First-principles data

r2SCAN+rVV10 gives Ag5BrF4 (space group R-3m) a plasmonic quality factor −ε1/ε2 at 1550 nm of 0.00, a reflectivity at 1550 nm of 15 % and an absolute reflectance anisotropy between polarizations at 1550 nm of 1 points.